Q: What does DD-RSH-CAM give for a Pd_Zn center in ordered Mg0.5Zn0.5Se [P-4m2, #115] (ordered phase of the alloy)?
A: The Pd–Se nearest-neighbour bond length for charge -2 is 2.42 Å and the off-center distance of the Pd dopant, charge state -2 is 1.06 Å.